crystal & system & theory & remark & result \\
\hline
clean, 2×1-reconstructed (001) face of silicon & band of the symmetric Si-H stretch of SiH3 bonded to Ge (one mode per cell) at the reacting site after the step SiH4(g) → SiH3* + H* (at neighbouring atoms of two dimers in one row (bare Ge and bare Ge)), 2.4 nm² surface cell & r2SCAN+rVV10 & the product may have lower forms & mean length of the stretching bonds 1.483 Å; Cartesian force constant between the bond's two atoms (along the bond) 16.9 eV/Å² \\
amorphous SiO2 with a surface OH density of 4.1 nm⁻² & band of the N-C stretch of CH3 bonded to N (mixed with the C-C stretch of CH3 bonded to C; 2 modes per cell) at the reacting site after the step O-H* + O-Hf(NEtMe)3* → (O)2Hf(NEtMe)2* + HNEtMe (earlier: Hf(NEtMe)4 binds at O-H and loses NEtMe as HNEtMe), 1.5 nm² surface cell & rev-vdW-DF2 & one small patch, and a learned potential made the glass; the product may have lower forms & mean length of the stretching bonds 1.461 Å \\